Simulation summary

Formula  Space group  Case  Functional  Work function [eV]
PtOsNb<sub>6</sub>  Pm-3, no. 200  (110)-oriented surface  r2SCAN meta-GGA  3.9